V5RhPt4 [P4/mmm], (110) facet, 7.6 Å film; vdW-DF3-opt1; near-Fermi-level density of states (DOS, window half-width ≈ 0.2 eV): 1.368 states/eV per atom
Zr2VC [P63/mmc], (11-20) surface, 6.4 Å film; DFT (PBEsol); near-Fermi-level density of states (DOS, window half-width ≈ 0.2 eV): 0.750 states/eV per atom; largest atomic spin magnetic moment: 0.000 μ_B